Calculated properties

Calculations on LaCoSnN (space group P4/nmm) with PBEsol yield a cell volume per atom of 17.6 Å3/atom.